compound & symmetry & system & theory & result \\
\hline
HfZrCo2Zn & Imm2 & - & DFT (r2SCAN) & density of states within about 0.4 eV of the Fermi level 0.818 states/eV per atom; energy of mixing from Hf2Co2Zn and Zr2Co2Zn in the Immm structure 2.131 meV/atom \\
Cr3Si-type Mo3Sn & - & La(Mo), 8.33% La doping & r2SCAN+D3(BJ)-ATM & density of states within about 0.4 eV of the Fermi level 0.565 states/eV per atom \\
cubic perovskite SrFeO3 & Pm-3m & P substituting for O, 1 in 24 & DFT (r2SCAN) & density of states within about 0.4 eV of the Fermi level 0.235 states/eV per atom; largest spin moment on one atom 3.856 μB \\
TiMo3Se8 & Pmm2 & Sb(Se) (site 3 of 4), site fraction 1/16 & hybrid DFT (HSE06) & density of states within about 0.4 eV of the Fermi level 0.357 states/eV per atom \\
Au13Cu2 & P-1 & In(Au) (site 6 of 7), site fraction 1/26 & DFT-LDA & density of states within about 0.4 eV of the Fermi level 0.274 states/eV per atom \\
FeGaGe & Fddd & - & mBEEF & density of states within about 0.4 eV of the Fermi level 0.423 states/eV per atom; spin polarisation near the Fermi level -15.68 %; largest spin moment on one atom 1.588 μB \\
YbPd2Si2 & I4/mmm & - & DFT (r2SCAN) & density of states within about 0.4 eV of the Fermi level 0.494 states/eV per atom \\
fcc Ni & - & Re(Ni), site fraction 1/27 & optB88-vdW & density of states within about 0.4 eV of the Fermi level 1.558 states/eV per atom; spin polarisation near the Fermi level -40.14 %; net spin moment of the cell 11.09 μB; largest spin moment on one atom 0.579 μB \\